First-principles data

IrLuSi in Pnma, No. 62 / DFT-r2SCAN / perceptual lightness L* 71 / a* value 0.00 / CIELAB b* -2 / CIE 1976 a,b chroma 2
N2PSTi4 in P-6m2, No. 187 / DFT-r2SCAN / perceptual lightness L* 78 / a* value 2 / CIELAB b* 1 / CIE 1976 a,b chroma 2
Dy2InNi2 in Cmmm, No. 65 / DFT-r2SCAN / perceptual lightness L* 78 / a* value 3 / CIELAB b* 4 / CIE 1976 a,b chroma 5
Hf2ScZn2 in Cmcm, No. 63 / DFT-r2SCAN / perceptual lightness L* 78 / a* value 0.00 / CIELAB b* 0.00 / CIE 1976 a,b chroma 0.00
A15 tantalum / DFT-r2SCAN / perceptual lightness L* 81 / a* value 0.00 / CIELAB b* 5 / CIE 1976 a,b chroma 5
AlSb2Zn in I-42d, No. 122 / r2SCAN+rVV10 / perceptual lightness L* 45 / a* value 2 / CIELAB b* -25 / CIE 1976 a,b chroma 25
AsHf2S2 in R-3m, No. 166 / r2SCAN+rVV10 / perceptual lightness L* 59 / a* value 10 / CIELAB b* 0.00 / CIE 1976 a,b chroma 10
Hf2TaCo2 in Immm / DFT-r2SCAN / perceptual lightness L* 82 / a* value -2 / CIELAB b* 3 / CIE 1976 a,b chroma 4
AuMgPd4 in Cmmm, No. 65 / DFT-r2SCAN / perceptual lightness L* 82 / a* value 0.00 / CIELAB b* 5 / CIE 1976 a,b chroma 5
Be17Hf2 in P6_3/mmc, No. 194 / DFT-r2SCAN / perceptual lightness L* 76 / a* value 2 / CIELAB b* -2 / CIE 1976 a,b chroma 3
CaCu4In in F-43m, No. 216 / DFT-r2SCAN / perceptual lightness L* 84 / a* value 0.00 / CIELAB b* 2 / CIE 1976 a,b chroma 2
Ca2PdCu2 in Immm / DFT-r2SCAN / perceptual lightness L* 75 / a* value 8 / CIELAB b* 0.00 / CIE 1976 a,b chroma 8
GaInIr2 in P4/mmm, No. 123 / DFT-r2SCAN / perceptual lightness L* 72 / a* value 1 / CIELAB b* 3 / CIE 1976 a,b chroma 3
Cu8La3Zn in P3m1, No. 156 / DFT-r2SCAN / perceptual lightness L* 82 / a* value 0.00 / CIELAB b* 5 / CIE 1976 a,b chroma 5
CuSbSe in Pnma, No. 62 / DFT-r2SCAN / perceptual lightness L* 70 / a* value 1 / CIELAB b* -3 / CIE 1976 a,b chroma 3
In8Ga3Sn4 in P-4m2 / DFT-r2SCAN / perceptual lightness L* 95 / a* value 0.00 / CIELAB b* 0.00 / CIE 1976 a,b chroma 0.00
Sc5Pd6Ag in Immm / DFT-r2SCAN / perceptual lightness L* 68 / a* value 7 / CIELAB b* 9 / CIE 1976 a,b chroma 11
AlCa2Ga3Pt4 in P-4m2, No. 115 / DFT-r2SCAN / perceptual lightness L* 86 / a* value -3 / CIELAB b* 11 / CIE 1976 a,b chroma 11
AlCo4S8 in F-43m, No. 216 / DFT-r2SCAN / perceptual lightness L* 71 / a* value 0.00 / CIELAB b* 3 / CIE 1976 a,b chroma 4
In8NiY2 in P4/mmm, No. 123 / DFT-r2SCAN / perceptual lightness L* 85 / a* value -1 / CIELAB b* 1 / CIE 1976 a,b chroma 2
BaAg2Zn5 in Immm / DFT-r2SCAN / perceptual lightness L* 89 / a* value 1 / CIELAB b* 3 / CIE 1976 a,b chroma 3
BaIrZnIn2 in P4/mmm / DFT-r2SCAN / perceptual lightness L* 73 / a* value 2 / CIELAB b* -4 / CIE 1976 a,b chroma 5
Ba2Ga5Pd3 in Ibam, No. 72 / DFT-r2SCAN / perceptual lightness L* 81 / a* value -1 / CIELAB b* 14 / CIE 1976 a,b chroma 14
GdCu2Ge2 in I4/mmm / DFT-r2SCAN / perceptual lightness L* 76 / a* value 1 / CIELAB b* 2 / CIE 1976 a,b chroma 2